Simulation summary

the gas-phase dissociation NbO(OMe)3 → Nb(OMe)3 + O / PBE0-D3(BJ)//ωB97X-D3(BJ) (remark: not checked against measurements) / bond dissociation energy at 0 K: 7.64 eV